Q: What does DFT-r2SCAN give for Zn4MgS4Te in No. 1?
A: The formation energy from the elements is -1.00 eV per atom.

Q: What does r²SCAN+D3(BJ) give for Mg2Cd2STe3 in Cm (-3.6% biaxial strain in the (001) plane)?
A: The calculated smallest valence-to-conduction band gap at the same k-point is 1.640 eV.

Task: estimate the MEAM (force field) result for Ni4Mn3Co in No. 123 (+2.4% uniaxial strain along [110]) (remark: not the ground state).
Answer: min. optical phonon freq. at Γ (imag. as negative) 65.06 cm^-1

Task: estimate the DFT (LDA) result for K2NaBr3 in No. 139 (remark: without LO-TO splitting).
Answer: top zone-centre optical mode 163 cm^-1

Task: estimate the rSCAN result for hexagonal-diamond Ge (+4.5% shear strain between [0001] and [11-20]).
Answer: calculated E_gap 0.00 eV

Task: estimate the r²SCAN+D4 result for InSe in No. 139.
Answer: formation energy from the elements -0.61 eV per atom
Experiment gives InSe (phase not stated) a formation enthalpy of -28 kcal/mol (298 K).

Q: What does DFT-PBEsol give for Sn4CdZn3Ba4 in No. 44?
A: The K_0 is 39 GPa.

Q: What does PET-OMAD-S (machine-learned potential) give for AlGa2InAs4 in No. 121?
A: The min. optical phonon freq. at Γ (imag. as negative) is 58.15 cm^-1.

Q: What does HSEsol give for W2SnP in P4mm?
A: The K_0 is 193 GPa.

Task: estimate the PET-OMat-S (machine-learned potential) result for CuNiSc in No. 74.
Answer: mean atomic volume 14.3 Å3/atom

Q: What does DFT-PBEsol give for Ru3Ti2Ta in No. 123?
A: The formation energy from the elements is -0.61 eV per atom.

Q: What does DFT-HSE06 give for VTiHf2N in No. 123 (on the lattice of Hf2TiTaN)?
A: The calculated E_gap is 0.00 eV.